First-principles data

[hybrid DFT (HSE06)] Bi7Ir(PO4)8 (space group P1): theoretical band gap in the presence of spin-orbit coupling = 3.37 eV
[r²SCANh] Ge23RuN32 (space group P-43m, No. 215): theoretical band gap in the presence of spin-orbit coupling = 1.78 eV, density ρ = 6.68 g cm⁻³, decomposition energy ΔE_d (compound minus competing phases) = 170 meV/atom